r²SCAN gives substitutional Ti on the Al site at the [001](110) unstable stacking fault in ruthenium monoaluminide (Pm-3m, no. 221) (remark: this method probably overstates the magnetism) a magnetic moment of Ti at the site nearest the fault plane of 0.06 Bohr magnetons and a magnetic moment of Ti far from the fault of 0.00 Bohr magnetons.
r²SCAN gives substitutional Ti (Ti(Mo)) in molybdenum (Im-3m, no. 229) (periodic simulation cell of 108 sites) a μ(Ti) of 0.00 Bohr magnetons.